Calculated properties

ωB97X-D3(BJ) run on gaseous TiF4(OH2)⁺, doublet, in loosely held pieces, cation of: aquatetrafluorotitanium (remark: DFT may falsely share the charge between the ion's pieces) finished: minimum internuclear distance r_min(Ti–F) = 1.712 angstrom, Ti–O separation = 4.213 angstrom
RPBE ΔSCF on r2SCAN+rVV10 geometries run on bare NiSi(010), in the setting Pnma, whose b is the shortest axis, surface Si atom (bonded to 4 Ni and Si, and to Si of the adsorbate; 0.1 Å above the adsorbate-free surface's top heavy atom) beside reacted SiH4 (split into SiH3 (on Ni and Si) and H (on Si)), coverage 0.89 per nm² (remark: its lab check passed, but had no case like this; the thin slab distorts; the surface is metastable, as it has a lower form; other products may be lower) finished: Si 2p3/2 BE (vs. E_F, one-point calibration to experiment) = 99.33 eV, Si 2p3/2 chemical shift referenced to the substrate's own Si 2p3/2 line = -0.34 eV
ωB97M-V//r2SCAN+rVV10 run on a-Si₃N₄ with 4.3 NH₂/nm² and 4.3 NH/nm², Mo(CO)6 adsorbed on a full inhibitor layer of butanoic acid (bound by nPrCOOH + NH2* → C4H7O2* + NH3; 4.3 per nm²), less one molecule per cell,, cell footprint 1.16 nm² (remark: not checked against measurements; one patch of a glass that a learned potential made; the slab has a lower form) finished: energy of molecular adsorption, with negative values meaning bound = -0.69 eV
ωB97M-V//PBE0-D3(BJ) run on gas-phase reaction AlMe2(iBu) → AlMe2 + iBu (remark: not checked against measurements) finished: bond dissociation energy at 298 K (as an enthalpy) = 338.8 kJ mol⁻¹, ΔG_r at 298 K and 1 bar = 286 kJ mol⁻¹, ΔG_r at 500 K and 1 bar = 248 kJ mol⁻¹, ΔG_r at 700 K and 1 bar = 210 kJ mol⁻¹
r2SCAN ΔSCF on r2SCAN+rVV10 geometries run on AlN(10-10), with one F on each top Al and one H on each top N, surface Al atom (bonded to 4 N; 2.4 Å below the surface's top heavy atom; one of 6 alike) (remark: its lab check passed, but had no case like this) finished: Al 2p3/2 chemical shift referenced to the substrate's own Al 2p3/2 line = 0.21 eV, initial-state part of BE(Al 2p3/2) − BE(substrate Al 2p3/2) = -0.01 eV, final-state term of ΔE_B(Al 2p3/2) relative to the substrate peak = 0.22 eV
r2SCAN+rVV10 run on one Ta atom on free-standing pristine monolayer 1T-TiS2 (remark: this method missed its lab check; a lower state that displaces an atom of the sheet isn't counted) finished: binding energy at the most stable site, relative to the free atom (positive = bound) = 7.53 eV, lowest-energy-site energy with respect to bulk tantalum = 0.78 eV
HSE06 run on a-In-Zn-O (In:Zn = 2:1) containing an O_i defect, at a site where it rests at charge 0 as a peroxide ion, with O bonded to In at 2.18 Å, In at 2.28 Å, In at 2.38 Å, In at 2.59 Å, and O bonded to In at 2.23 Å, In at 2.33 Å, In at 2.49 Å (remark: a learned potential made the glass; not checked against measurements, and a related check on crystals missed; one site in one model) finished: (0/-2) charge transition level above the VBM = 1.23 eV
transition-state theory on optB88-vdW//r2SCAN+rVV10 run on bare TiN(100) slab, MoCl5 adsorbed on a full inhibitor layer of aniline (bound by aniline → C6H6N* + ½ H2; 4.5 per nm²), less one molecule per cell,, cell footprint 1.78 nm² (remark: not checked against measurements; the adsorbed precursor is ionized, so this holds only at about one per cell; with estimated vibrations) finished: Arrhenius activation energy for molecular desorption (400 °C) = 1.28 eV, log10 of the rate constant for non-dissociative desorption in s⁻¹ at 250 °C = 4.5, log10 of the rate constant for non-dissociative desorption in s⁻¹ at 400 °C = 7.3, log10 of the rate constant for non-dissociative desorption in s⁻¹ at 550 °C = 9.0
transition-state theory on r2SCAN+rVV10 run on lone iridium adatom on the graphene surface (remark: this method missed its lab check on barriers) finished: Γ_hop per path in the easiest direction at 25 °C = 3.9e+10 s⁻¹
r2SCAN run on amorphous In-Ga-Zn oxide (In:Ga:Zn = 1:1:2), O atom (bonded to 1 Ga and 2 Zn; 3.21 Å from the defect) at an O vacancy (charge 0; the missing O was bonded to 2 In and 2 Zn; nearest metals Zn at 1.7 Å, In at 1.7 Å, In at 2.3 Å, Zn at 3.0 Å and Ga at 3.5 Å) (remark: not checked against measurements; a learned potential made the glass; the structure isn't a minimum in HSE06; with the core hole its sign may differ) finished: O 1s XPS binding energy shift (initial-state approximation) referenced to the mean of all O sites in the defect-free film = -0.75 eV, initial-state O 1s core-level shift (CLS) from the same atom's binding energy in the pristine structure = -0.09 eV
scalar-relativistic MP2 run on single gas-phase pair of neutral Br and Hf atoms, collision treated classically, repulsive wall only, lowest state found, as a function of relative translational energy (remark: not checked against measurements; less sure, as one determinant describes the pair poorly) finished: transport cross section at 100 eV = 4.91 Å², transport cross section at 300 eV = 3.11 Å², transport cross section at 1000 eV = 1.73 Å²
rev-vdW-DF2 on r2SCAN+rVV10 geometries run on amorphous Si₄₆N₃₂C₂₆H₂₈ (SiCN:H, [H] = 21 at.%), reaction Si-H + H2O → Si-OH + H2 of one molecule with one Si-H bond, mean of representative bonds, n = 3 (remark: barely checked against measurements; the glass is a bond-switching model; this glass's gap and easiest reactions may be those of defects; probably about 0.2 eV too low, to judge by coupled cluster on molecules; many such bonds gave no path) finished: transition state energy E_TS (referenced to the free gas and pristine glass) = 1.46 eV, activation energy E_a from the lowest-energy pre-reaction state at the bond = 1.77 eV
ωB97M-V//ωB97X-D3(BJ) run on gas-phase ion-pair formation e⁻ + Al(MeCp)Me → Al(MeCp)⁺ + CH3⁻ + e⁻ (remark: not checked against measurements) finished: 0 K thermochemical limit for the reaction = 8.46 eV
rev-vdW-DF2 run on Al(N(CH3)2) adsorbed on Al-terminated γ-TiAl(110) (remark: this method missed its lab check) finished: E_f (vs. Al(s), CH₄(g), NH₃(g), H₂(g)) = 0.71 eV
vdW-DF2 run on ZrCp(NMe2)3 adsorbed on Mo(110), with half a layer of O in threefold hollows (2×1), adsorbed without dissociation, 0.89/nm² (remark: not checked against measurements; at best metastable, as a reacted form is lower in r2SCAN+rVV10) finished: E_ad (negative values indicate attraction to the surface) = -0.80 eV
r2SCAN+rVV10//rev-vdW-DF2 run on CoI* -> Co* + I* on CoAl(110) terminated by both Al and Co (remark: the same calculation in rev-vdW-DF2 missed its lab check; the energy of spin polarization is rev-vdW-DF2's; the program warned about an electronic state; may be too high, as its change with spin is borrowed; no saddle, as the path falls straight to the products; the slab's lower magnetic state isn't used) finished: peak energy of the proposed reaction pathway with respect to the adsorbed reactant = 0.13 eV
r2SCAN+SOC run on strontium platinum antimonide (SrPtSb) in P-6m2, crystal structure from r2SCAN (remark: without dispersion, so weakly bound layers or chains may lie too far apart) finished: ⟨v_F⟩ = 7.53 ×10⁵ m/s
rev-vdW-DF2//r2SCAN+rVV10 run on bare W(110), reaction MoCp2H2 → MoH(C5H5)2* + H* (MoCp2H2 = bis(cyclopentadienyl)dihydridomolybdenum), 1.13 nm² cell (remark: r2SCAN+rVV10 missed its lab check on barriers) finished: transition-state energy referenced to the reactants at infinite separation = -4.47 eV
PW6B95-D3(BJ)//ωB97X-D3(BJ) run on the gas-phase ligand exchange SiBr4 + AlH3 → SiHBr3 + AlH2Br (remark: not checked against measurements) finished: molar reaction enthalpy Δ_rH at T = 298 K = -81.8 kJ mol⁻¹
r2SCAN+rVV10 on rescaled rev-vdW-DF2 geometries run on Cl_Si in the topmost plane of tetragonal WSi₂(112) (Si termination), Cl shifts off the site during geometry optimization (remark: the same calculation in rev-vdW-DF2 missed its lab check on pure metals; metastable, as the impurity lies lower away from the site) finished: E_f(Cl_Si) vs. HCl(g) − 0.5 H₂(g) and solid Si = -0.43 eV, solute segregation energy (zero at the corresponding site 4.4 Å deep, negative where this site is more stable) = -4.71 eV
DD-RSH-CAM run on B20 ruthenium monosilicide, substitutional tellurium on the silicon site finished: d_min(Te–Ru), q = +2 = 2.47 angstrom, Te displacement from the ideal lattice site, charge state +2 = 0.05 angstrom, d_min(Te–Ru), q = +1 = 2.49 angstrom, Te displacement from the ideal lattice site, charge state +1 = 0.01 angstrom, d_min(Te–Ru), q = 0 = 2.48 angstrom, Te displacement from the ideal lattice site, charge state 0 = 0.02 angstrom
HSE06-D3(BJ)//r2SCAN+rVV10 run on (2×1)-reconstructed Si(100) carrying one F on every dimer atom, etch step (*Ge)(*Si)(*SiF)SiF → the surface without it + SiF2(g) (SiF2 leaving, with its neighbour's F; Ge in place of one of the site's Si neighbours), simulation cell with a 1.18 nm² cross-section parallel to the surface (remark: r2SCAN+rVV10 missed its lab check on desorption; for the first to leave a perfect terrace) finished: ΔE_r for forming the separated products = 4.77 eV
HSE06-D3(BJ)//r2SCAN+rVV10 run on amorphous SiO₂ with a surface OH concentration of 4.1 × 10¹⁴ cm⁻², etch step (*O)3SiF + MeOH(g) → (*O)2SiF(OCH3) + *OH (MeOH breaking the Si-O back bond), Si site with initial bond lengths Si-F 1.58 Å and Si-O 1.60, 1.61, 1.63 Å, breaking the 1.63 Å bond, 1.45 nm² cell (remark: not checked against measurements; one patch of a glass that a learned potential made; one site of one small amorphous model; the reference surface relaxed to a lower form; the surface is metastable, as it has a lower form) finished: E_ads = E(surface + reactant) − E(surface) − E(reactant) = -0.61 eV, energy change on forming the product from the separated reactants = -1.12 eV
CCSD(T) with measured sublimation enthalpies and rev-vdW-DF2's formation energy of the solid run on reaction Ir(EtCp)(cod)(g) + AlH(CH3)2(g) → IrAl(s) + 17/7 cyclo[C(CCH2)CHCHCHCH](g) + 47/7 H2(g), cod: 1,5-cyclooctadiene finished: ΔH_rxn(298 K) = 5.76 eV
r2SCAN run on layered h-AlN (constrained flat) with 8.33% Y on the cation sublattice and the dopants restricted to every other c-plane, relaxed lattice, Al₄₄Y₄N₄₈ simulation cell (remark: not checked against measurements) finished: energy relative to the wurtzite-type (B4) structure = 263.2 meV per formula unit
PBEsol on r2SCAN+rVV10 geometries run on SrHfO₃ (perovskite, 8 f.u.) with 1 Mg-for-Hf and 2 Nb-for-Hf substitutions, stress-free P-1 structure, most stable ordering found, pseudocubic frame with a ≤ b ≤ c (remark: not checked against measurements) finished: avg. Nb Born effective charge (BEC, aa component) = 7.08 e, avg. Nb Born effective charge (BEC, bb component) = 6.53 e, site-averaged BEC of Nb along c = 6.54 e, avg. Hf Born effective charge (BEC, aa component) = 5.82 e, avg. Hf Born effective charge (BEC, bb component) = 5.86 e, site-averaged BEC of Hf along c = 5.85 e
CCSD(T) with measured sublimation enthalpies and rev-vdW-DF2's formation energy of the solid run on reaction 3 MoBr4(g) + 1/2 Si2Cl6(g) + 15/2 H2(g) → Mo3Si(s) + 12 HBr(g) + 3 HCl(g) finished: ΔH_rxn(298 K) = 0.27 eV
r2SCAN+rVV10 run on interstitial H near the interface of h-BN on monolayer MoS2, 3.6 Å into the h-BN from interface 2, bonded to 1 N at charge +1, bonded to 2 B at charge -1 (remark: one site in one model; shallow levels aren't counted; includes a wider rearrangement of the stack) finished: charge state stable throughout the bandgap of single-layer MoS₂ = 1 e
PBE0-D3(BJ)/SMD//B3LYP-D4 run on the aqueous cleavage of the Si-C bond of Si(OH)3-C(SiH3)3 (a cluster model of SiC or SiCO) by HF2⁻, 3 further explicit waters, etchant at 1 mol/L, associative path (remark: this method missed its lab check; the change with temperature is unreliable) finished: log₁₀(k_TST/s⁻¹) per bond (80 °C, [etchant] = 1 M) = -0.8
collision-limit rate theory on CCSD(T)//ωB97X-D3(BJ) run on bimolecular gas-phase exchange Nb(CH₃)₃Cl₂ + BH₃ → NbH(CH₃)₃Cl + BH₂Cl (remark: not checked against measurements; no saddle was found, and the real rate may be far lower; the pair may be trapped as a complex) finished: log10 k_∞ at 100 °C (upper limit, k_∞ in cm³ molecule⁻¹ s⁻¹) = -18.0, log10 k_∞ at 200 °C (upper limit, k_∞ in cm³ molecule⁻¹ s⁻¹) = -15.8, log10 k_∞ at 300 °C (upper limit, k_∞ in cm³ molecule⁻¹ s⁻¹) = -14.3, log10 k_∞ at 400 °C (upper limit, k_∞ in cm³ molecule⁻¹ s⁻¹) = -13.2
PBEsol run on HfO₂ (polar orthorhombic, Pca2_1) co-doped with Al on 6.25% and Si on 3.12% of cation sites, with charge-compensating vacancies on 1.56% of the O sublattice, fully relaxed, one Hf₂₉Al₂SiO₆₃ SQS, uniform switching through the tetragonal P4_2/nmc structure (remark: the same calculation in r2SCAN+rVV10 missed its lab check; the tetragonal structure is distorted; real films switch at far lower fields) finished: intrinsic E_c from the steepest slope of the path (forward) = 14.6 MV/cm, intrinsic coercive field from the maximum slope of the switching path, backward = 8.2 MV/cm
r2SCAN+rVV10 run on a free-standing (11-20) film of 6 cation layers cut from α (corundum, R-3c) Al2O3, indexed on a 4.8 × 4.8 × 13.0 Å cell, at -2% biaxial strain, bare (remark: not checked against measurements) finished: cation interlayer distance d_1,2, counted from the surface and averaged over the two sides of the slab = 2.558 angstrom, cation interlayer distance d_2,3, counted from the surface and averaged over the two sides of the slab = 2.417 angstrom, cation interlayer distance d_3,4, counted from the surface and averaged over the two sides of the slab = 2.400 angstrom